Calculated properties

Formula, Case, Method, Remark, "E_B(F 1s) (adsorbate-free surface E_vac = 0, calibrated to one experimental line) [eV]"
"HfO₂ (amorphous, 6.7 surface F per nm²)", "surface F atom (bonded to Hf; accepting an H bond from O; 1.6 Å below the adsorbate-free surface's top heavy atom) beside intact adsorbed iPrOH, coverage 0.84 per nm²", r2SCAN ΔSCF on r2SCAN+rVV10 geometries, "its lab check passed, but had no case like this; one small patch, and a learned potential made the glass; the surface is metastable, as it has a lower form; a bond of the surface opens", 690.81
"Si(100)-(2×1), with one F on each dimer atom", "surface F atom (bonded to Sn of the adsorbate; 0.4 Å above the adsorbate-free surface's top heavy atom) beside reacted Sn(NMe2)4 (split into C6H18FN3Sn (with F from the slab, with no bond to the surface) and C2H6N (on Si)), coverage 0.85 per nm²", HSE06 ΔSCF on r2SCAN+rVV10 geometries, "its lab check passed, but had no case like this; other products may be lower", 689.98